DFT results

ReWCl7 (space group C2/m, monoclinic) by r2SCAN+U+rVV10 → theoretical least direct gap 1.65 eV
LuAgTe2 (space group P-3m1, trigonal) by HSE06 → theoretical least direct gap 2.00 eV